r2SCAN molecular dynamics gives the recoil ejection of Si(CH3)2 from the surface of amorphous SiO2 with 4.1 Si-CH3 per nm² (kick along the outward normal to the group Si(CH3)2 as a whole, which has 2 Si-O bonds to the surface and whose Si lies 2.64 Å below the highest atom, 1.45 nm² cell at 0 K, one trajectory after a recoil of 15.83 eV) (remark: a learned potential made the glass) a Si(CH3)2 displacement along the outward normal at t = 72.18 fs of 3.50 Å, a Si(CH3)2 displacement along the outward normal at t = 89.35 fs of 4.02 Å, a Si(CH3)2 displacement along the outward normal at t = 116.35 fs of 4.52 Å, a Si(CH3)2 displacement along the outward normal at t = 150.71 fs of 5.01 Å, a Si(CH3)2 displacement along the outward normal at t = 189.79 fs of 5.51 Å and a Si(CH3)2 displacement along the outward normal at t = 233.27 fs of 6.00 Å.